Computed values

DFT-r2SCAN run on La2Rh3Au intermetallic (R-3m, rhombohedral) finished: formation energy = -0.72 eV/atom